[r²SCAN with spin–orbit coupling] Ag2BeGeS4 (I-4): valence spin splitting = 2 meV, valence spin splitting coefficient α = 0.07 eV Å, conduction spin splitting = 0.00 meV
[r²SCAN with spin–orbit coupling] calcite (CaCO3): valence spin splitting = 0.00 meV, valence spin splitting coefficient α = 0.00 eV Å, conduction spin splitting = 0.00 meV, conduction spin splitting coefficient α = 0.00 eV Å
[r²SCAN with spin–orbit coupling] C17H15BrOS (P2_1): valence spin splitting = 0.00 meV, conduction spin splitting = 3 meV
[r²SCAN with spin–orbit coupling] Ba2GeO2Te2 (P2_1/m): valence spin splitting = 0.00 meV, valence spin splitting coefficient α = 0.00 eV Å, conduction spin splitting = 0.00 meV, conduction spin splitting coefficient α = 0.00 eV Å
[r²SCAN with spin–orbit coupling] Na2OsO5 (Cc): valence spin splitting = 0.00 meV, conduction spin splitting = 30 meV
[r²SCAN with spin–orbit coupling] Cs2NaInF6 (Fm-3m): valence spin splitting = 0.00 meV, valence spin splitting coefficient α = 0.00 eV Å, conduction spin splitting = 0.00 meV, conduction spin splitting coefficient α = 0.00 eV Å
[r²SCAN with spin–orbit coupling] C4H8N4 (P2_1/c): valence spin splitting = 0.00 meV, valence spin splitting coefficient α = 0.00 eV Å, conduction spin splitting = 0.00 meV, conduction spin splitting coefficient α = 0.00 eV Å
[r²SCAN with spin–orbit coupling] C12H18Cl4N2OZn (P-1): valence spin splitting = 0.00 meV, valence spin splitting coefficient α = 0.00 eV Å, conduction spin splitting = 0.00 meV, conduction spin splitting coefficient α = 0.00 eV Å
[r²SCAN with spin–orbit coupling] C12H12ClCuN4O4S4 (P-1): valence spin splitting = 0.00 meV, valence spin splitting coefficient α = 0.00 eV Å, conduction spin splitting = 0.00 meV, conduction spin splitting coefficient α = 0.00 eV Å
[r²SCAN with spin–orbit coupling] K2Mg2AsP (P4mm): valence spin splitting = 0.00 meV, conduction spin splitting = 0.00 meV
[r²SCAN with spin–orbit coupling] Hg3In2S6 (R3): valence spin splitting = 5 meV, valence spin splitting coefficient α = 0.21 eV Å, conduction spin splitting = 0.00 meV
[r²SCAN with spin–orbit coupling] C9H12N4O2S (C2/m): valence spin splitting = 0.00 meV, valence spin splitting coefficient α = 0.00 eV Å, conduction spin splitting = 0.00 meV, conduction spin splitting coefficient α = 0.00 eV Å